Calculated properties

1. gas-phase reaction TeHCl → TeH + Cl: r2SCAN-D4//PBE0-D3(BJ) (remark: spin-orbit coupling is treated only roughly) reaction enthalpy for bond cleavage at 298 K 246.2 kJ/mol
2. gas-phase reaction NF2Cl → NF2 + Cl: PBE0-D3(BJ) (remark: not checked against measurements) reaction enthalpy for bond cleavage at 298 K 141.2 kJ/mol, reaction entropy at 298 K and 1 bar 133 J/(mol K)
3. the gas-phase reaction Ti(NH2)(OMe)3 → Ti(OMe)3 + NH2: ωB97M-V//PBE0-D3(BJ) (remark: not checked against measurements) reaction enthalpy for bond cleavage at 298 K 325.4 kJ/mol, Gibbs free energy of reaction at 298 K and 1 bar 269 kJ/mol, Gibbs free energy of reaction at 500 K and 1 bar 230 kJ/mol, Gibbs free energy of reaction at 700 K and 1 bar 192 kJ/mol
4. gas-phase reaction GeCl2(NH2)2 → GeCl2(NH2) + NH2: PBE0-D3(BJ) (remark: not checked against measurements) reaction enthalpy for bond cleavage at 298 K 343.0 kJ/mol, reaction entropy at 298 K and 1 bar 169 J/(mol K)
5. gas-phase reaction Ga(NMe2) → Ga + NMe2: PBE0-D3(BJ) (remark: not checked against measurements) reaction enthalpy for bond cleavage at 298 K 292.7 kJ/mol, reaction entropy at 298 K and 1 bar 132 J/(mol K)
6. gas-phase reaction In(OSiMe3)3 → In(OSiMe3)2 + OSiMe3: ωB97M(2)//PBE0-D3(BJ) (remark: not checked against measurements) reaction enthalpy for bond cleavage at 298 K 376.1 kJ/mol
7. the gas-phase reaction SiCl3(OtBu) → SiCl2(OtBu) + Cl: CCSD(T)//PBE0-D3(BJ) reaction enthalpy for bond cleavage at 298 K 465.0 kJ/mol
8. the gas-phase reaction Mn(MeCp)(CO)3 → Mn(MeCp)(CO)2 + CO: PBE0-D3(BJ) (remark: this method missed its lab check; a ground state's spin is unsure) reaction enthalpy for bond cleavage at 298 K 202.3 kJ/mol, reaction entropy at 298 K and 1 bar 177 J/(mol K)
9. gas-phase reaction CoCp(C2H4)(CO) → CoCp(CO) + C2H4: ωB97M(2)//PBE0-D3(BJ) (remark: this method missed its lab check; far from the other functionals) reaction enthalpy for bond cleavage at 298 K 255.0 kJ/mol
10. gas-phase reaction InHI2 → InHI + I: r2SCAN-D4//PBE0-D3(BJ) (remark: not checked against measurements) reaction enthalpy for bond cleavage at 298 K 263.4 kJ/mol
11. gas-phase reaction GaMe2(NC4H8) → GaMe2 + NC4H8, NC4H8: pyrrolidino: PBE0-D3(BJ) (remark: not checked against measurements) reaction enthalpy for bond cleavage at 298 K 311.7 kJ/mol, reaction entropy at 298 K and 1 bar 175 J/(mol K)
12. gas-phase reaction Ir(CO)3 → Ir(CO)2 + CO: ωB97M(2)//PBE0-D3(BJ) (remark: not checked against measurements; spin-orbit coupling is treated only roughly) reaction enthalpy for bond cleavage at 298 K 139.8 kJ/mol
13. gas-phase reaction TaHF4 → TaF4 + H: r2SCAN-D4//PBE0-D3(BJ) (remark: not checked against measurements) reaction enthalpy for bond cleavage at 298 K 284.6 kJ/mol
14. gas-phase reaction Ir(MeCp)(C4H6) → Ir(C4H6) + MeCp, C4H6: butadiene: r2SCAN-D4//PBE0-D3(BJ) (remark: not checked against measurements) reaction enthalpy for bond cleavage at 298 K 490.4 kJ/mol
15. gas-phase reaction NiCl2(tmeda) → NiCl2 + tmeda, tmeda: tetramethylethylenediamine: r2SCAN-D4//PBE0-D3(BJ) (remark: not checked against measurements) reaction enthalpy for bond cleavage at 298 K 224.0 kJ/mol
16. gas-phase reaction Si(NHtBu)(NMe2)3 → Si(NMe2)3 + NHtBu: ωB97M-V//PBE0-D3(BJ) (remark: not checked against measurements) reaction enthalpy for bond cleavage at 298 K 448.7 kJ/mol, Gibbs free energy of reaction at 298 K and 1 bar 381 kJ/mol, Gibbs free energy of reaction at 500 K and 1 bar 335 kJ/mol, Gibbs free energy of reaction at 700 K and 1 bar 289 kJ/mol
17. gas-phase reaction IrBr → Ir + Br: ωB97M-V//PBE0-D3(BJ) (remark: not checked against measurements; spin-orbit coupling is treated only roughly) reaction enthalpy for bond cleavage at 298 K 287.1 kJ/mol, Gibbs free energy of reaction at 298 K and 1 bar 257 kJ/mol, Gibbs free energy of reaction at 500 K and 1 bar 236 kJ/mol, Gibbs free energy of reaction at 700 K and 1 bar 215 kJ/mol
18. gas-phase reaction GaMe2(OEt) → GaMe(OEt) + Me: ωB97M(2)//PBE0-D3(BJ) (remark: not checked against measurements) reaction enthalpy for bond cleavage at 298 K 317.8 kJ/mol
19. gas-phase reaction MgCp(OH) → MgCp + OH: CCSD(T)//PBE0-D3(BJ) (remark: not checked against measurements) reaction enthalpy for bond cleavage at 298 K 455.6 kJ/mol
20. gas-phase reaction ZnH(tBu) → ZnH + tBu: ωB97M-V//PBE0-D3(BJ) (remark: this method missed its lab check) reaction enthalpy for bond cleavage at 298 K 248.0 kJ/mol, Gibbs free energy of reaction at 298 K and 1 bar 196 kJ/mol, Gibbs free energy of reaction at 500 K and 1 bar 161 kJ/mol, Gibbs free energy of reaction at 700 K and 1 bar 127 kJ/mol
21. gas-phase reaction CaBr2 → CaBr + Br: ωB97M-V//PBE0-D3(BJ) (remark: not checked against measurements) reaction enthalpy for bond cleavage at 298 K 425.7 kJ/mol, Gibbs free energy of reaction at 298 K and 1 bar 390 kJ/mol, Gibbs free energy of reaction at 500 K and 1 bar 363 kJ/mol, Gibbs free energy of reaction at 700 K and 1 bar 336 kJ/mol
22. gas-phase reaction InCl(OiPr)2 → InCl(OiPr) + OiPr: PBE0-D3(BJ) (remark: not checked against measurements) reaction enthalpy for bond cleavage at 298 K 274.3 kJ/mol, reaction entropy at 298 K and 1 bar 195 J/(mol K)
23. the gas-phase reaction PH2(SMe) → PH2 + SMe: CCSD(T)//PBE0-D3(BJ) (remark: not checked against measurements) reaction enthalpy for bond cleavage at 298 K 261.5 kJ/mol